First-principles data

Q: What does harmonic transition-state theory on rev-vdW-DF2 give for the reaction MoO2Cl2* + H* → MoO2Cl* + HCl* on Si-terminated hexagonal MoSi2(10-11) (remark: this method missed its lab check on barriers; the saddle is only one stage's, and another may be higher; DFT didn't follow the whole path)?
A: The base-10 logarithm of the per-site forward rate constant in s⁻¹ at 200 °C and unit coverages is -2.0, the base-10 logarithm of the per-site forward rate constant in s⁻¹ at 300 °C and unit coverages is 0.7, the base-10 logarithm of the per-site forward rate constant in s⁻¹ at 400 °C and unit coverages is 2.7 and the log10 of the reverse rate constant in s⁻¹ at 300 °C, per site at unit coverages is 7.8.

Task: estimate the harmonic transition-state theory on optB88-vdW//rev-vdW-DF2 result for the splitting of adsorbed cyclo[CH(SiH2)CHCHCHCH] into surface-bound cyclopentadienyl and SiH2 on the silicon-terminated (210) face of TiSi (lattice constants b < c < a) (remark: the same calculation in rev-vdW-DF2 missed its lab check on barriers; the saddle is mainly another motion than the bond's breaking).
Answer: base-10 logarithm of the forward reaction rate constant in s⁻¹ at 200 °C 7.8, base-10 logarithm of the forward reaction rate constant in s⁻¹ at 300 °C 8.6, base-10 logarithm of the forward reaction rate constant in s⁻¹ at 400 °C 9.3 and log10 of the reverse rate constant in s⁻¹ at 300 °C, per site at unit coverages 4.1

Task: estimate the harmonic transition-state theory on optB88-vdW//rev-vdW-DF2 result for the reaction COOH* → CO2* + H* on W(110) (remark: the same calculation in rev-vdW-DF2 missed its lab check on barriers).
Answer: base-10 logarithm of the forward reaction rate constant in s⁻¹ at 200 °C 6.5, base-10 logarithm of the forward reaction rate constant in s⁻¹ at 300 °C 7.5, base-10 logarithm of the forward reaction rate constant in s⁻¹ at 400 °C 8.3 and log10 of the reverse rate constant in s⁻¹ at 300 °C, per site at unit coverages -0.4

Q: What does harmonic transition-state theory on optB88-vdW//rev-vdW-DF2 give for decomposition of adsorbed Rh(CH2CHCH2)(CO) to adsorbed Rh(CH2CHCH2) and adsorbed CO on the Rh(211) surface (remark: the same calculation in rev-vdW-DF2 missed its lab check on barriers; the saddle is mainly another motion than the bond's breaking)?
A: The base-10 logarithm of the forward reaction rate constant in s⁻¹ at 200 °C is 8.3, the base-10 logarithm of the forward reaction rate constant in s⁻¹ at 300 °C is 9.1, the base-10 logarithm of the forward reaction rate constant in s⁻¹ at 400 °C is 9.6 and the log10 of the reverse rate constant in s⁻¹ at 300 °C, per site at unit coverages is 8.3.

Q: What does harmonic transition-state theory on r²SCAN+rVV10//rev-vdW-DF2 give for the reaction SiF* → F* + Si* on Co/Si-terminated CoSi(100) (remark: the same calculation in rev-vdW-DF2 missed its lab check on barriers; the slab's lower magnetic state isn't used)?
A: The base-10 logarithm of the forward reaction rate constant in s⁻¹ at 200 °C is 2.1, the base-10 logarithm of the forward reaction rate constant in s⁻¹ at 300 °C is 4.0, the base-10 logarithm of the forward reaction rate constant in s⁻¹ at 400 °C is 5.3 and the log10 of the reverse rate constant in s⁻¹ at 300 °C, per site at unit coverages is 5.2.

Task: estimate the harmonic transition-state theory on r²SCAN+rVV10//rev-vdW-DF2 result for NH3* → NH2* + H* on Mo(110) precovered with 7.1 NH/nm² (surface cell area 1.12 nm²) (remark: the same calculation in rev-vdW-DF2 missed its lab check on clean surfaces' barriers; the layer rearranges into a lower form than its reference; the layer has a lower arrangement that the search missed; counts from the reactant's rearranged layer; the search may have missed a lower arrangement of the layer).
Answer: base-10 logarithm of the forward reaction rate constant in s⁻¹ at 200 °C 7.4, base-10 logarithm of the forward reaction rate constant in s⁻¹ at 300 °C 8.3 and base-10 logarithm of the forward reaction rate constant in s⁻¹ at 400 °C 8.9

Q: What does harmonic transition-state theory on optB88-vdW//rev-vdW-DF2 give for *Si3H8 → *SiH3SiH2 + *SiH3 on NiSi(111) (Ni/Si-terminated, Si precoverage 2.6 nm⁻²) (surface cell area 1.16 nm²) (remark: the same calculation in rev-vdW-DF2 missed its lab check on clean surfaces' barriers; DFT didn't follow the whole path)?
A: The base-10 logarithm of the forward reaction rate constant in s⁻¹ at 200 °C is 3.0, the base-10 logarithm of the forward reaction rate constant in s⁻¹ at 300 °C is 4.3, the base-10 logarithm of the forward reaction rate constant in s⁻¹ at 400 °C is 5.2, the log10 of the reverse rate constant in s⁻¹ at 300 °C, per site at unit coverages is -3.6 and the log10 of the reaction probability per gas-surface collision at 300 °C is -6.8.

Task: estimate the harmonic transition-state theory on r²SCAN+rVV10//rev-vdW-DF2 result for the reaction Al(hfac)I* → AlI* + hfac* on Al-terminated θ-CuAl2(001) (hfac: hexafluoroacetylacetonate) (remark: the same calculation in rev-vdW-DF2 missed its lab check on barriers; the saddle has no imaginary mode on a rigid slab).
Answer: base-10 logarithm of the forward reaction rate constant in s⁻¹ at 200 °C 5.0, base-10 logarithm of the forward reaction rate constant in s⁻¹ at 300 °C 6.5 and base-10 logarithm of the forward reaction rate constant in s⁻¹ at 400 °C 7.6

Q: What does harmonic transition-state theory on rev-vdW-DF2 give for the reaction Zn(C2H5)(acac)* → Zn(acac)* + C2H5* on Cu(111) (acac: acetylacetonate) (remark: this method missed its lab check on barriers)?
A: The base-10 logarithm of the forward reaction rate constant in s⁻¹ at 200 °C is 9.5, the base-10 logarithm of the forward reaction rate constant in s⁻¹ at 300 °C is 10.1, the base-10 logarithm of the forward reaction rate constant in s⁻¹ at 400 °C is 10.4, the log10 of the reverse rate constant in s⁻¹ at 300 °C, per site at unit coverages is 10.5 and the log10 of the reaction probability per gas-surface collision at 300 °C is 0.0.

Task: estimate the harmonic transition-state theory on optB88-vdW//rev-vdW-DF2 result for the reaction C2H4* + O* → CH2CH* + OH* on Ru(0001) (remark: the same calculation in rev-vdW-DF2 missed its lab check on barriers).
Answer: base-10 logarithm of the per-site forward rate constant in s⁻¹ at 200 °C and unit coverages -1.2, base-10 logarithm of the per-site forward rate constant in s⁻¹ at 300 °C and unit coverages 1.4, base-10 logarithm of the per-site forward rate constant in s⁻¹ at 400 °C and unit coverages 3.2 and log10 of the reverse rate constant in s⁻¹ at 300 °C, per site at unit coverages 4.4

Q: What does harmonic transition-state theory on optB88-vdW//rev-vdW-DF2 give for the reaction Ir(EtCp)(cod)* → Ir(EtCp)* + cod* on Ir(111) precovered with 7.4 O per nm² (1.61 nm² cell, cod: 1,5-cyclooctadiene) (remark: the same calculation in rev-vdW-DF2 missed its lab check on clean surfaces' barriers; includes a transfer of charge that depends on the cell, and is probably overstated; DFT didn't follow the whole path; may be too fast, as any rise to the separated fragments isn't counted)?
A: The base-10 logarithm of the forward reaction rate constant in s⁻¹ at 200 °C is -4.9, the base-10 logarithm of the forward reaction rate constant in s⁻¹ at 300 °C is -1.6 and the base-10 logarithm of the forward reaction rate constant in s⁻¹ at 400 °C is 0.7.

Task: estimate the harmonic transition-state theory on RPBE//rev-vdW-DF2 result for the reaction Co(EtCp)* + H* → Co* + EtCpH* on Al/Co-terminated CoAl(110) (EtCpH: 1-ethylcyclopentadiene) (remark: the saddle is only one stage's, and another may be higher; DFT didn't follow the whole path).
Answer: base-10 logarithm of the per-site forward rate constant in s⁻¹ at 200 °C and unit coverages -14.7, base-10 logarithm of the per-site forward rate constant in s⁻¹ at 300 °C and unit coverages -10.2 and base-10 logarithm of the per-site forward rate constant in s⁻¹ at 400 °C and unit coverages -7.0

Task: estimate the harmonic transition-state theory on rev-vdW-DF2 result for the reaction TiCpCl2* + AlH(CH3)2Cl* → Ti(CH3)CpCl2* + AlH(CH3)Cl* on Al-terminated Al3Ti(110) (remark: this method missed its lab check on barriers; a much lower path may exist).
Answer: base-10 logarithm of the per-site forward rate constant in s⁻¹ at 200 °C and unit coverages -8.7, base-10 logarithm of the per-site forward rate constant in s⁻¹ at 300 °C and unit coverages -4.9, base-10 logarithm of the per-site forward rate constant in s⁻¹ at 400 °C and unit coverages -2.3 and log10 of the reverse rate constant in s⁻¹ at 300 °C, per site at unit coverages 0.0

Task: estimate the harmonic transition-state theory on optB88-vdW//rev-vdW-DF2 result for the bond-breaking step that turns adsorbed CH3CCHCCH2 into adsorbed CH2CCHCCH2 plus hydrogen adatom on Al/Sc-terminated Al3Sc(111) (remark: the same calculation in rev-vdW-DF2 missed its lab check on barriers).
Answer: base-10 logarithm of the forward reaction rate constant in s⁻¹ at 200 °C 5.0, base-10 logarithm of the forward reaction rate constant in s⁻¹ at 300 °C 6.4, base-10 logarithm of the forward reaction rate constant in s⁻¹ at 400 °C 7.4 and log10 of the reverse rate constant in s⁻¹ at 300 °C, per site at unit coverages 7.9

Q: What does harmonic transition-state theory on optB88-vdW//rev-vdW-DF2 give for cyclo[CH2CH2CH2CH2CH2]* to cyclo[CH2CH2CH2CH2CH]* + H* over Si-terminated C54-TiSi2(111) (remark: the same calculation in rev-vdW-DF2 missed its lab check on barriers)?
A: The base-10 logarithm of the forward reaction rate constant in s⁻¹ at 200 °C is -3.3, the base-10 logarithm of the forward reaction rate constant in s⁻¹ at 300 °C is -0.7, the base-10 logarithm of the forward reaction rate constant in s⁻¹ at 400 °C is 1.1, the log10 of the reverse rate constant in s⁻¹ at 300 °C, per site at unit coverages is 1.2 and the log10 of the reaction probability per gas-surface collision at 300 °C is -12.3.

Task: estimate the harmonic transition-state theory on optB88-vdW//rev-vdW-DF2 result for SiHCl3(ads) → SiHCl2(ads) + Cl(ads) on Si-terminated tetragonal WSi2(112) (remark: the same calculation in rev-vdW-DF2 missed its lab check on barriers).
Answer: base-10 logarithm of the forward reaction rate constant in s⁻¹ at 200 °C 6.1, base-10 logarithm of the forward reaction rate constant in s⁻¹ at 300 °C 7.1, base-10 logarithm of the forward reaction rate constant in s⁻¹ at 400 °C 7.9, log10 of the reverse rate constant in s⁻¹ at 300 °C, per site at unit coverages -4.6 and log10 of the reaction probability per gas-surface collision at 300 °C -4.8